Calculated properties

GeH$_{2}$At$_{2}$ (C2/m) | r2SCAN+rVV10 shifted to the HSE06 gap | refractive index extrapolated to infinite wavelength 2.69 | ion-clamped dielectric constant 7.26 | 589 nm refractive index 3.11 | long-wavelength Δn 0.242 | birefringence value (Δn) at λ = 589 nm 0.444 | optical absorption edge at 1 μm⁻¹ (direct transitions only) 2.55 eV
SrCoCl$_{4}$ (I4$_{1}$/a) | r2SCAN+U+rVV10 shifted to the HSE06 gap | refractive index extrapolated to infinite wavelength 1.76 | ion-clamped dielectric constant 3.08 | 589 nm refractive index 1.78 | long-wavelength Δn 0.016 | birefringence value (Δn) at λ = 589 nm 0.018 | Abbe number V$_{d}$ 40